Calculated properties

Compound  Case  Functional  Remark  Total ionization cross section at an incident electron energy of 200 eV [Å²]  Total ionization cross section at an incident electron energy of 500 eV [Å²]  Total ionization cross section at an incident electron energy of 1000 eV [Å²]
gaseous ClO3  name: chlorine trioxide  binary-encounter-Bethe (BEB) theory on G0W0 levels//ωB97X-D3(BJ)  not checked against measurements  6.02  3.81  2.38